DFT results

crystal & space group & system & theory & remark & energy of formation [eV] \\
\hline
cubic SnGe4SiN8 & #216 & neutral O interstitial defect (O_{i}), 28-atom cell, from the pure elements & LAK & doubtful: it includes the strain energy of another functional's geometry & 0.82 \\